NaTi$_{2}$Cl$_{7}$ (P2$_{1}$/m, monoclinic) was studied in r²SCAN+U+rVV10, where its volume per atom equals 25.4 A^3/atom.